First-principles data

* Mg at the symmetric Σ3 (111)[1-10] tilt GB in body-centered cubic W, substitutional at W site, 2.87 solute atoms/nm²: r2SCAN + Landauer transport (remark: this method missed its lab check on pure metals' clean boundaries; the functionals differ widely on the added resistance; may not be converged) ΔRA relative to the clean boundary -0.020 fΩ m², resistance–area product (RA) 1.45 fΩ m², mean electron reflectance 55.1 %, Landauer G/A 0.3794 ×10¹⁵ S/m²